{"compound": "Ga₂O₇Si₂", "space_group": "No. 12", "method": "r2SCAN", "density [g/cm³]": 4.47, "energy above competing phases [meV/atom]": 60, "cohesive energy [eV/atom]": 5.71}